Calculations on Ta self-diffusion along the Σ9 (114)[1-10] symmetric tilt grain boundary in bcc Ta with DFT-r2SCAN (remark: this method missed its lab check; may depend on the cell's width) yield a V_Ta formation energy of 1.48 eV and a tantalum self-interstitial formation energy of 0.97 eV.